Computed values

[rev-vdW-DF2] bond cleavage in adsorbed CH3NH yielding CH3N* + H* on the Mo/Si termination of tetragonal MoSi2(110): transition-state N–H bond length for the bond being broken = 1.32 Å, transition-state imaginary-mode wavenumber with immobile slab atoms, sign dropped = 970 cm^-1, net Bader charge of the adsorbate at the transition state = -1.10 e, ZPE(TS) − ZPE(reactant state) = -0.19 eV